MgAg2Sn (P4/mmm) by LAK (remark: doubtful) => average Fermi velocity 10.70 10⁵ m/s
Sc₂AuIn (P4/mmm, No. 123), under 0.5 GPa by TASK (remark: doubtful) => average Fermi velocity 4.761 10⁵ m/s
omega-phase titanium, -2.4% [11̄00] uniaxial strain by r²SCAN => average Fermi velocity 2.326 10⁵ m/s, strain energy per atom 5.583 meV per atom, stress along the uniaxial loading direction (positive for tension) -4.265 GPa
CdSn (Pm3̄m, No. 221) by HSE (remark: doubtful) => average Fermi velocity 13.99 10⁵ m/s
Nb2MoZn (P4/mmm) by SCAN (remark: doubtful) => average Fermi velocity 4.071 10⁵ m/s
β-ZrSi (Cmcm), +3% biaxial strain in the (010) plane by HSE (remark: doubtful) => average Fermi velocity 4.609 10⁵ m/s
HfTi₂Ga (P4/mmm, No. 123) by HSE (remark: doubtful) => average Fermi velocity 4.211 10⁵ m/s
Cu3Pt (Pm-3m) by OFR2 (remark: doubtful) => average Fermi velocity 5.126 10⁵ m/s
W2RuAl (Cmmm) by SOGGA11 (remark: doubtful) => average Fermi velocity 3.735 10⁵ m/s
AuInPd2 (P4/mmm) by GGA-PBEsol (remark: doubtful) => average Fermi velocity 8.208 10⁵ m/s
RuRh₃ (Pmmm, No. 47) by BEEF-vdW (remark: doubtful) => average Fermi velocity 4.121 10⁵ m/s
MgLaPd2 (P4/mmm) by r²SCAN+SOC => average Fermi velocity 5.923 10⁵ m/s
TiAl (P21/m) by DFT-LDA (remark: doubtful) => average Fermi velocity 2.197 10⁵ m/s
MoAu (Cmme, No. 67), in the unit cell of NbAu by GGA-PBEsol => average Fermi velocity 4.791 10⁵ m/s
D03 Mn₃Ga (Fm3̄m, No. 225) by r²SCAN (remark: not the ground state) => average Fermi velocity 3.535 10⁵ m/s
HfZr2Al (P4/mmm) by rVV10 (remark: doubtful) => average Fermi velocity 2.744 10⁵ m/s